First-principles data

- Pb2ZrTiO6 [R3m], Mo on Pb's site, on the 3a site with 9 O neighbours at a mean 2.77 Å: DFT-r2SCAN distance from the Mo atom to its nearest neighbour, O (charge -3) 2.16 Å, displacement of the Mo atom from the lattice site (charge -3) 1.44 Å, distance from the Mo atom to its nearest neighbour, O (charge -4) 2.14 Å, displacement of the Mo atom from the lattice site (charge -4) 1.45 Å